Computed values

Formula; Space group; Functional; Calculated VBM–CBM gap [eV]
WRh2Al; P4/mmm; HSE06 hybrid DFT; 0.00
V4W5; I4/mmm; vdW-DF; 0.00